First-principles data

Zn₅Se₄Te (Imm2) by DFT-LDA -> m_e* 0.08 m_0
Pb₃MgS₃Se (R3m) by HLE17 -> m_e* 0.35 m_0